formula	symmetry	case	method	remark	result
orthorhombic IrNiSi	Pnma, #62	(110) slab, ISPIN = 1	r2SCAN meta-GGA	-	specific surface energy 2.22 J/m²
tetragonal ordered Mg0.5Hg0.5Se	P-4m2, #115	bands: hse06, direction: fastest, kelvin: 300, field: 100, length: 50, screening: 0.037	ensemble Monte Carlo (on r²SCAN's valleys corrected by HSE06, with an input set by hand)	with an input chosen by hand	peak drift velocity vp of electrons 1.61 10⁷ cm/s; field strength at which the electron drift velocity rises to 90% of its maximum 14 kV/cm; threshold field Eth for peak electron velocity 18 kV/cm; electron velocity roll-off from the peak field Ep to 2E_p 26 %; electron drift velocity under an applied field of 100 kV/cm 0.72 10⁷ cm/s; average electron energy at 100 kV/cm 1.180 eV
rhombohedral Bi4CdGa4S	R3m, #160	-	Boltzmann equation in r²SCAN+rVV10	-	average frequency-normalised phonon broadening at 300 K from r2SCAN including dispersion interactions 1.7 %
monoclinic Co3Sc2Si5	C2/c, #15	-	r2SCAN meta-GGA	the magnetic order is undecided	maximum local moment m_max 0.49 Bohr magnetons; saturation magnetisation μ_0M_s 0.00 T; abs((N_↑ − N_↓)/(N_↑ + N_↓)) at EF 0.00 %; magnetic energy difference ΔE = E_other − EFM (lowest-energy other order) -3 meV per magnetic atom
orthorhombic ordered Cd0.75Zn0.25S	Pmn2_1, #31	-	r²SCAN+rVV10	-	G 19 GPa; Young's modulus 53 GPa
orthorhombic Hf3Ni4Si4	Immm, #71	-	r2SCAN meta-GGA	-	formation energy -0.87 eV per atom
hexagonal Ba2CuLi	P6_3/mmc, #194	-	DFT (PBEsol)	-	phonon contribution to the resistivity at T = 300 K along the best-conducting axis 59.09 μΩ cm; resistivity anisotropy ρ_max/ρ_min 1.43; Ziman resistivity ρe-ph at T = 77 K 14.47 μΩ cm; phonon-limited (1/ρ)(dρ/dT) at T = 300 K 0.345 % per K; electron mean free time in the Drude model at 300 K 18.9 fs; DFT-PBEsol intraband plasma frequency 1.99 eV
monoclinic AsPSiZn	Cc, #9	(010) slab	r²SCAN+rVV10	-	specific surface energy 1.01 J/m²
tetragonal As4BeGe2Zn	I-4, #82	(101) slab	r2SCAN meta-GGA	-	specific surface energy 0.81 J/m²
PtZnGe	F-43m	(331) surface	r2SCAN meta-GGA	-	specific surface energy 1.03 J/m²
orthorhombic HgNa2Pb	Cmcm, #63	-	r²SCAN+rVV10	-	volume per atom 27.9 Å³ per atom
KCeAuS3	Cmcm	-	r²SCAN+rVV10	-	crystal density 5.33 g cm⁻³; energy above the convex hull of competing phases 17 meV per atom; cohesive energy per atom 4.51 eV per atom